Computed values

m-HfO₂, tantalum-calcium pair (Ta_Hf–Ca_Hf), lowest-energy structure taken separately for each charge
functional: r2SCAN
remark: the pair may not be bound; the supercell may bias an open shell's anisotropy; not checked against measurements
dΔE_f/dε for (001) in-plane biaxial strain (positive in tension), q = -3, ε_F = 0 at the VBM: -234 meV/%
formation energy change per unit tensile strain under [100] uniaxial stress, q = -3, E_F at the valence band maximum: -187 meV/%